DFT results

compound; symmetry; theory; electron effective mass [m_e]
SrCs2Se2O8; R-3m, No. 166; MS1; 0.54